Simulation summary

Se2 V1 (space group P-6m2)
functional: r2SCAN+rVV10
energy above hull: 6 meV/atom
cohesive energy: 4.30 eV/atom
density: 5.63 g/cm³

C2 Cs1 In1 O6 (space group R-3)
functional: r2SCAN
electron density of states mass: 1.2 m_e
effective density of conduction states at 300 K: 3.4e+19 per cm³
distance to the next conduction band: 1.02 eV
hole mass: 6.7 m_e
hole density of states mass: 15 m_e
effective density of valence states at 300 K: 1.5e+21 per cm³

B4 La1 Ru4 (space group P4_2/n)
functional: r2SCAN
mean Bader basin volume (La): 19.6 Å³
mean Bader basin volume (Ru): 15.1 Å³
mean Bader basin volume (B): 8.5 Å³

Fe3 Si2 Zr1 (space group C2/m)
functional: r2SCAN
formation energy: -0.46 eV/atom